Cd$_{2}$SnPbPSb$_{3}$ (P1, no. 1) by LAK (remark: doubtful: it includes the strain energy of another functional's geometry) => energy of mixing from Cd2Sn2PSb3 and Cd2Pb2PSb3 in the C2 structure -0.427 meV/atom